Simulation summary

Crystal & Case & Method & Remark & Shortest edge length of the pseudo-cubic unit cell [Å] & b$_{pc}$ (a$_{pc}$ ≤ b$_{pc}$ ≤ c$_{pc}$) [Å] & max(a$_{pc}$, b$_{pc}$, c$_{pc}$) [Å] \\
\hline
P21/c monoclinic Hf$_{0.5}$Zr$_{0.5}$O$_2$ with cation-site Al (6.25%) and anion-site Cl (3.12%) & zero stress, one Hf$_{15}$Zr$_{15}$Al$_2$O$_{62}$Cl$_2$ special quasirandom structure (SQS) & HSE06 & not checked against measurements & 5.149 & 5.154 & 5.370 \\
polar orthorhombic ZrO$_2$ (S.G. 29, Pca21), 3.12% O site vacancies, uncompensated & coherent with the polar phase's (001) plane at -2% biaxial strain, in its own energetically preferred orientation, Zr$_{32}$O$_{62}$ simulation cell & r2SCAN & not checked against measurements & 4.972 & 5.177 & 5.296 \\
non-polar orthorhombic HfO$_2$ (space group Pbcn) co-doped with 12.5 cat.% Sc and 6.25 cat.% Mo & zero stress, one Hf$_{26}$Sc$_4$Mo$_2$O$_{64}$ special quasirandom structure (SQS) & r2SCAN+rVV10 & not checked against measurements & 4.882 & 5.188 & 5.713 \\
HfO$_2$ (polar orthorhombic Pca2₁) doped with Gd on 6.25% of the cation sublattice and charge-balanced by vacancies on 1.56% of O sites & film constrained in plane to the (111) net of the polar phase, biaxially strained by +3%, own lowest-energy orientation, alloy modeled by one Hf$_{30}$Gd$_2$O$_{63}$ SQS & r2SCAN+rVV10 & not checked against measurements & 5.107 & 5.121 & 5.317 \\
HfO$_2$ (polar orthorhombic Pca2₁) doped with La on 12.5% of the cation sublattice and charge-balanced by vacancies on 3.12% of O sites & film constrained in plane to the (111) net of the polar phase, biaxially strained by +2%, own lowest-energy orientation, alloy modeled by one Hf$_{28}$La$_4$O$_{62}$ SQS & LDA & not checked against measurements; the best-oriented polar phase is strongly distorted & 5.125 & 5.130 & 5.215 \\
La,Gd-codoped m-Hf$_{0.5}$Zr$_{0.5}$O$_2$ (P21/c), 6.25% La and 6.25% Gd per cation site, compensating V_O on 3.12% of O sites & zero stress, one Hf$_{14}$Zr$_{14}$La$_2$Gd$_2$O$_{62}$ special quasirandom structure (SQS) & PBEsol & not checked against measurements & 5.159 & 5.236 & 5.313 \\
antipolar orthorhombic (Pbca) ZrO2 with Sc on 12.5% of the cation sites and compensating vacancies on 3.12% of the O sites & clamped to the polar phase's (111) plane at -2% biaxial strain, in its own lowest orientation, one quasi-random Zr28Sc4O62 cell & r2SCAN+rVV10 & not checked against measurements & 4.998 & 5.073 & 5.196 \\
nonpolar Pbcn phase of Hf$_{0.5}$Zr$_{0.5}$O$_2$ with 12.5% cation-site Ta and 6.25% anion-site N substitution & zero stress, one Hf$_{14}$Zr$_{14}$Ta$_4$O$_{60}$N$_4$ special quasirandom structure (SQS) & r2SCAN+rVV10 & not checked against measurements & 4.944 & 5.175 & 5.663 \\
O-deficient Sr-doped monoclinic Hf$_{0.5}$Zr$_{0.5}$O$_2$ (P21/c), 3.12% of cations replaced by Sr, 1.56% of O sites vacant to balance the dopant and 3.12% more vacant and uncompensated & zero stress, one Zr$_{16}$Hf$_{15}$SrO$_{61}$ special quasirandom structure (SQS) & HSE06 & not checked against measurements & 5.142 & 5.195 & 5.310 \\
Ti:Hf$_{0.5}$Zr$_{0.5}$O$_2$ in the non-polar Pbcn phase, 12.5% Ti on cation sites & film constrained in plane to the (001) net of the polar phase, biaxially strained by 0%, own lowest-energy orientation, alloy modeled by one Hf$_{14}$Zr$_{14}$Ti$_4$O$_{64}$ SQS & PBEsol & not checked against measurements & 4.992 & 5.225 & 5.563 \\
Al:ZrO$_2$ in the antipolar Pbca phase, 12.5 cation% Al, with compensating V_O on 3.12% of O sites & film constrained in plane to the (001) net of the polar phase, biaxially strained by +2%, own lowest-energy orientation, alloy modeled by one Zr$_{28}$Al$_4$O$_{62}$ SQS & r2SCAN & not checked against measurements & 4.941 & 5.138 & 5.372 \\
Ca-doped monoclinic Hf$_{0.25}$Zr$_{0.75}$O$_2$ (P21/c) with Ca on 6.25% of cation sites and charge-compensating vacancies on 3.12% of O sites & zero stress, one Zr$_{23}$Hf$_7$Ca$_2$O$_{62}$ special quasirandom structure (SQS) & r2SCAN & not checked against measurements & 5.157 & 5.233 & 5.330 \\
Ba+Nb co-substituted HfO$_2$ with the tetragonal P42/nmc structure (cation-site fractions: 6.25% Ba, 12.5% Nb) & zero stress, one Hf$_{26}$Nb$_4$Ba$_2$O$_{64}$ special quasirandom structure (SQS) & PBEsol & not checked against measurements; the tetragonal cell is distorted, and is tetragonal only on average & 5.097 & 5.120 & 5.310 \\
polar orthorhombic (Pca21) ZrO2 & clamped to the polar phase's (011) plane at -1% biaxial strain, in its own lowest orientation & r2SCAN & not checked against measurements & 5.073 & 5.090 & 5.233 \\
polar orthorhombic Hf$_{0.5}$Zr$_{0.5}$O$_2$ (space group Pca2_1) with 6.25% of the cations replaced by Y and 6.25% by Ta & film constrained in plane to the (001) net of the polar phase, biaxially strained by -2%, own lowest-energy orientation, alloy modeled by one Hf$_{14}$Zr$_{14}$Y$_2$Ta$_2$O$_{64}$ SQS & r2SCAN+rVV10 & not checked against measurements & 4.949 & 5.150 & 5.274 \\
Ti:HfO$_2$ in the non-polar Pbcn phase, 12.5% Ti on cation sites & film constrained in plane to the (111) net of the polar phase, biaxially strained by +2%, own lowest-energy orientation, alloy modeled by one Hf$_{28}$Ti$_4$O$_{64}$ SQS & r2SCAN+rVV10 & not checked against measurements & 4.953 & 5.134 & 5.507 \\
Hf$_{0.5}$Zr$_{0.5}$O$_2$ + 6.25 at.% Ca + 12.5 at.% Ta (cation basis), orthorhombic Pbca, antipolar & zero stress, one Hf$_{13}$Zr$_{13}$Ta$_4$Ca$_2$O$_{64}$ special quasirandom structure (SQS) & LDA & not checked against measurements & 4.963 & 5.017 & 5.193 \\
La-doped monoclinic Hf$_{0.25}$Zr$_{0.75}$O$_2$ (P21/c) with La on 6.25% of cation sites and charge-compensating vacancies on 1.56% of O sites & zero stress, one Zr$_{23}$Hf$_7$La$_2$O$_{63}$ special quasirandom structure (SQS) & r2SCAN+rVV10 & not checked against measurements & 5.137 & 5.261 & 5.287 \\
antipolar orthorhombic (Pbca) ZrO2 with Sn on 6.25% of the cation sites & clamped to the polar phase's (111) plane at +2% biaxial strain, in its own lowest orientation, one quasi-random Zr30Sn2O64 cell & r2SCAN+rVV10 & not checked against measurements & 5.083 & 5.121 & 5.305 \\
ZrO$_2$ (polar orthorhombic Pca2₁) doped with La on 6.25% of the cation sublattice and charge-balanced by vacancies on 1.56% of O sites & film constrained in plane to the (111) net of the polar phase, biaxially strained by -2%, own lowest-energy orientation, alloy modeled by one Zr$_{30}$La$_2$O$_{63}$ SQS & PBEsol & not checked against measurements & 5.065 & 5.099 & 5.239 \\
Al,Sc-codoped m-HfO$_2$ (P21/c), 3.12% Al and 3.12% Sc per cation site, compensating V_O on 1.56% of O sites & zero stress, one Hf$_{30}$AlScO$_{63}$ special quasirandom structure (SQS) & HSE06 & not checked against measurements & 5.127 & 5.162 & 5.281 \\
antipolar orthorhombic (Pbca) HfO2 with Al on 3.12% of the cation sites and P on 3.12% of the cation sites & stress-free, one quasi-random Hf30AlPO64 cell & r2SCAN & not checked against measurements & 5.002 & 5.066 & 5.224 \\
O-deficient Sr-doped monoclinic ZrO$_2$ (P21/c), 3.12% of cations replaced by Sr, 1.56% of O sites vacant to balance the dopant and 1.56% more vacant and uncompensated & zero stress, one Zr$_{31}$SrO$_{62}$ special quasirandom structure (SQS) & r2SCAN+rVV10 & not checked against measurements & 5.129 & 5.244 & 5.287 \\
Hf$_{0.5}$Zr$_{0.5}$O$_2$ (polar orthorhombic Pca2₁) doped with Ga on 12.5% of the cation sublattice and charge-balanced by vacancies on 3.12% of O sites & film constrained in plane to the (111) net of the polar phase, biaxially strained by 0%, own lowest-energy orientation, alloy modeled by one Hf$_{14}$Zr$_{14}$Ga$_4$O$_{62}$ SQS & r2SCAN+rVV10 & not checked against measurements & 5.013 & 5.073 & 5.248 \\
polar orthorhombic (Pca21) HfO2 with Be on 3.12% of the cation sites and compensating vacancies on 1.56% of the O sites & clamped to the polar phase's (001) plane at 0% biaxial strain, in its own lowest orientation, one quasi-random Hf31BeO63 cell & PBEsol & not checked against measurements & 5.033 & 5.033 & 5.229 \\
nonpolar Pbcn phase of HfO$_2$ with 6.25% cation-site Gd and 3.12% anion-site F substitution & zero stress, one Hf$_{30}$Gd$_2$O$_{62}$F$_2$ special quasirandom structure (SQS) & r2SCAN+rVV10 & not checked against measurements & 4.953 & 5.212 & 5.687 \\
Mg:ZrO$_2$ in the antipolar Pbca phase, 6.25 cation% Mg, with compensating V_O on 3.12% of O sites & film constrained in plane to the (001) net of the polar phase, biaxially strained by 0%, own lowest-energy orientation, alloy modeled by one Zr$_{30}$Mg$_2$O$_{62}$ SQS & r2SCAN+rVV10 & not checked against measurements & 5.067 & 5.091 & 5.239 \\
HfO$_2$ (polar orthorhombic Pca2₁) doped with Lu on 6.25% of the cation sublattice and charge-balanced by vacancies on 1.56% of O sites & film constrained in plane to the (001) net of the polar phase, biaxially strained by 0%, own lowest-energy orientation, alloy modeled by one Hf$_{30}$Lu$_2$O$_{63}$ SQS & r2SCAN & not checked against measurements & 5.041 & 5.083 & 5.255 \\
antipolar orthorhombic (Pbca) Hf0.5Zr0.5O2 with N on 3.12% of the anion sites and compensating vacancies on 1.56% of the O sites & clamped to the polar phase's (111) plane at 0% biaxial strain, in its own lowest orientation, one quasi-random Hf16Zr16O61N2 cell & PBEsol & not checked against measurements & 5.031 & 5.072 & 5.232 \\
ZrO$_2$ + 3.12 at.% Sr + 6.25 at.% Nb (cation basis), orthorhombic Pbca, antipolar & zero stress, one Zr$_{29}$Nb$_2$SrO$_{64}$ special quasirandom structure (SQS) & LDA & not checked against measurements & 4.991 & 5.038 & 5.215 \\
antipolar orthorhombic (Pbca) Hf0.5Zr0.5O2 with Ba on 6.25% of the cation sites and compensating vacancies on 3.12% of the O sites & clamped to the polar phase's (001) plane at +2% biaxial strain, in its own lowest orientation, one quasi-random Hf15Zr15Ba2O62 cell & PBEsol & not checked against measurements & 4.951 & 5.134 & 5.392 \\
P42/nmc-phase ZrO$_2$ whose cation sites are 18.8% Tb and whose O sites are 4.69% vacant, the vacancies compensating the dopant & zero stress, one Zr$_{26}$Tb$_6$O$_{61}$ special quasirandom structure (SQS) & HSE06 & not checked against measurements; the tetragonal cell is distorted, and is tetragonal only on average; nearer to cubic than to tetragonal & 5.152 & 5.159 & 5.159 \\